First-principles data

Cl6 Cs3 La1 [Fm-3m] by r2SCAN0 → formation energy -2.48 eV/atom
strontium metaniobate (SrNb2O6) [Amm2] by r2SCAN+U → formation energy -3.19 eV/atom